Calculations on Se incorporated on the C sublattice in 4H-SiC (4H polytype, hexagonal (h) C site, neutral, 1e20 defects/cm³, averaged over directions) with HSE06 (partly with r²SCAN force constants) + T-matrix and Boltzmann transport (remark: the same calculation in r2SCAN missed its lab check; from a small supercell, whose images affect the defect strongly) yield a phonon thermal conductivity at 300 K with mean free paths limited to 20 nm by boundary scattering of 23.9 W m-1 K-1, a phonon thermal conductivity at 300 K with mean free paths limited to 100 nm by boundary scattering of 47.4 W m-1 K-1 and a phonon thermal conductivity at 300 K with mean free paths limited to 1000 nm by boundary scattering of 79.8 W m-1 K-1.